Computed values

[ωB97M-V//ωB97X-D3(BJ)] gaseous Zr(OEt)2, name: diethoxozirconium (remark: a ground state's spin is unsure; spin-contaminated): Zr 5s character of the vertically ionized orbital = 56 %, Zr 4d character of the vertically ionized orbital = 37 %, vacated-MO fraction outside the free atoms' occupied AO shells (vertical ionization) = 5 %, rms radius of the hole orbital for vertical ionization = 1.8 Å
[ωB97M-V//ωB97X-D3(BJ)] gaseous Zr(OiPr), name: isopropoxozirconium: Zr 5s character of the vertically ionized orbital = 87 %, Zr 4d character of the vertically ionized orbital = 9 %, vacated-MO fraction outside the free atoms' occupied AO shells (vertical ionization) = 4 %, rms radius of the hole orbital for vertical ionization = 2.1 Å
[ωB97M-V//ωB97X-D3(BJ)] gaseous Zr(OH), name: hydroxozirconium: Zr 5s character of the vertically ionized orbital = 87 %, Zr 4d character of the vertically ionized orbital = 8 %, vacated-MO fraction outside the free atoms' occupied AO shells (vertical ionization) = 4 %, rms radius of the hole orbital for vertical ionization = 2.1 Å